DFT results

[HSE06 hybrid DFT] MgY2F8 (C2/m), (001) surface, 12.9 Å film: surface energy = 0.7 J/m2
[HSE06 hybrid DFT] Zr3C2N (P-3m1), (10-10) surface, 11.4 Å film (remark: doubtful: it includes the strain energy of another functional's geometry): surface energy = 3.9 J/m2
[DFT-LDA] half-Heusler HfRhAs (F-43m), (110) surface, 8.5 Å film (remark: doubtful: it includes the strain energy of another functional's geometry): surface energy = 2.0 J/m2
[HSE06 hybrid DFT] AlZnNi₄(100) (C2/m, no. 12), 15.3 Å film (remark: doubtful: it includes the strain energy of another functional's geometry): surface energy = 2.0 J/m2
[r2SCAN meta-GGA] Ga5PAs4 (I-4m2), (100) surface, 4.0 Å film: surface energy = 0.6 J/m2
[DFT (PBEsol)] Pt₂Rh₄Sc₂B(101) (I4/mmm, no. 139), 18.4 Å film: surface energy = 2.3 J/m2
[r2SCAN meta-GGA] In3SbS6 (P21/m), (010) surface, 3.8 Å film: surface energy = 0.3 J/m2
[DFT-LDA] Al₂CuNiRu(100) (I4mm, no. 107), 8.9 Å film (remark: doubtful: it includes the strain energy of another functional's geometry): surface energy = 2.6 J/m2
[DFT (PBEsol)] Sn₄RhLa₂(010) (Amm2, no. 38), 9.2 Å film: surface energy = 1.1 J/m2
[r2SCAN meta-GGA] ZnCuLa₄(110) (P4/mmm, no. 123), 5.2 Å film: surface energy = 0.8 J/m2
[DFT (PBEsol)] LuNa₃Cl₆(11-20) (R-3, no. 148), 14.0 Å film: surface energy = 0.3 J/m2
[DFT-LDA] pyrite-type GeN2 (Pa-3), (110) surface, 8.3 Å film (remark: doubtful: it includes the strain energy of another functional's geometry): surface energy = 2.8 J/m2
[r2SCAN+rVV10] In₆NiRh₅(001) (P2/m, no. 10), 20.5 Å film: surface energy = 1.4 J/m2
[HSE06 hybrid DFT] paratellurite (TeO₂), (101) face, 4.1 Å film (remark: doubtful: it includes the strain energy of another functional's geometry): surface energy = 0.2 J/m2
[DFT (PBEsol)] AlCuPt(11-20) (P-3m1, no. 164), 6.4 Å film: surface energy = 1.6 J/m2
[MEAM (force field)] Co₄Mn(100) (I4/m, no. 87), 8.2 Å film: surface energy = 2.0 J/m2